Computed values

Q: What does HSE06, on the structure from r2SCAN+U, of the electrons alone, at long wavelengths give for orthorhombic LiMnVO<sub>4</sub> [Cmcm, orthorhombic]?
A: The n is 1.998 and the Δn is 0.091.

Task: estimate the HSE06, of the electrons alone, at long wavelengths result for Al2VO5 [Cmcm].
Answer: n 1.972 and Δn 0.123

Q: What does HSE06, on the structure from r2SCAN+U, of the electrons alone, at long wavelengths give for kanonaite (MnAlSiO<sub>5</sub>)?
A: The n is 1.756 and the Δn is 0.143.

Task: estimate the r2SCAN, of the electrons alone, at long wavelengths result for monoclinic NaAg<sub>2</sub>GaF<sub>6</sub> [P2<sub>1</sub>/c, monoclinic].
Answer: n 1.589 and Δn 0.007

Task: estimate the r2SCAN, of the electrons alone, at long wavelengths result for triclinic bismuth orthoniobate (BiNbO<sub>4</sub>) [P-1, triclinic].
Answer: n 2.395 and Δn 0.120

Q: What does r2SCAN, of the electrons alone, at long wavelengths give for GaSI [I41/a]?
A: The n is 2.146 and the Δn is 0.036.

Task: estimate the r2SCAN, of the electrons alone, at long wavelengths result for BeSiP2 [I-42d].
Answer: n 2.946 and Δn 0.018

Q: What does HSE06, on the structure from r2SCAN+U, of the electrons alone, at long wavelengths give for triclinic Fe<sub>5</sub>(PO<sub>4</sub>)<sub>4</sub> [P-1, triclinic]?
A: The n is 1.838 and the Δn is 0.076.

Q: What does r2SCAN, of the electrons alone, at long wavelengths give for tetragonal ZnIn<sub>2</sub>SnP<sub>4</sub> [I-42m, tetragonal]?
A: The n is 3.173 and the Δn is 0.002.

Q: What does HSE06, on the structure from r2SCAN+U, of the electrons alone, at long wavelengths give for Mg4VO5 [C2/m]?
A: The n is 1.836 and the Δn is 0.066.

Q: What does HSE06, on the structure from r2SCAN+U, of the electrons alone, at long wavelengths give for CuHgMn2O6 [C2/m]?
A: The n is 2.260 and the Δn is 0.333.

Task: estimate the HSE06, on the structure from r2SCAN+U, of the electrons alone, at long wavelengths result for orthorhombic Rb<sub>2</sub>VO<sub>3</sub> [Cmce, orthorhombic].
Answer: n 1.703 and Δn 0.050

Task: estimate the r2SCAN, of the electrons alone, at long wavelengths result for tetragonal Ba<sub>5</sub>Sb<sub>2</sub>O<sub>2</sub> [P4/mmm, tetragonal].
Answer: n 2.737 and Δn 0.176

Task: estimate the PBE0, of the electrons alone, at long wavelengths result for lakargiite (calcium zirconium oxide).
Answer: n 1.996 and Δn 0.015
Measurements on it find a refractive index of 2.05 (orthorhombic perovskite, at 589 nm, least principal value).

Task: estimate the PBEsol+U, on the structure from r2SCAN+U, of the electrons alone, at long wavelengths result for tetragonal Sr<sub>2</sub>GdCu<sub>2</sub>TaO<sub>8</sub> [I4/mcm, tetragonal].
Answer: n 2.499 and Δn 0.417

Task: estimate the r2SCAN, of the electrons alone, at long wavelengths result for rhombohedral SrThN<sub>2</sub> [R-3m, rhombohedral].
Answer: n 2.627 and Δn 0.236

Task: estimate the HSE06, on the structure from r2SCAN+U, of the electrons alone, at long wavelengths result for In2V2O7 [Fd-3m].
Answer: n 2.469 and Δn 0.000

Q: What does HSE06, on the structure from r2SCAN+U, of the electrons alone, at long wavelengths give for monoclinic Li<sub>4</sub>Ni<sub>3</sub>Sn<sub>3</sub>Sb<sub>2</sub>O<sub>16</sub> [Cm, monoclinic]?
A: The n is 1.926 and the Δn is 0.024.

Task: estimate the r2SCAN, of the electrons alone, at long wavelengths result for rhombohedral bismuth scandium oxide (BiScO<sub>3</sub>) [R3c, rhombohedral].
Answer: n 2.332 and Δn 0.069

Q: What does HSE06+D3, of the electrons alone, at long wavelengths give for orthorhombic LaOSe [Cmce, orthorhombic]?
A: The n is 2.517 and the Δn is 0.488.

Task: estimate the HSE06, on the structure from r2SCAN+U, of the electrons alone, at long wavelengths result for murdochite-type Ni<sub>6</sub>MnO<sub>8</sub> [Fm-3m, cubic].
Answer: n 2.237 and Δn 0.000

Q: What does r2SCAN, of the electrons alone, at long wavelengths give for AlTaO4 [C2/m]?
A: The n is 1.910 and the Δn is 0.087.

Task: estimate the HSE06, of the electrons alone, at long wavelengths result for Sn2MoO6 [Cmmm].
Answer: n 2.157 and Δn 0.200

Task: estimate the r2SCAN, of the electrons alone, at long wavelengths result for rhombohedral lutetium carbodiimide (Lu<sub>2</sub>(CN<sub>2</sub>)<sub>3</sub>) [R-3c, rhombohedral].
Answer: n 1.906 and Δn 0.556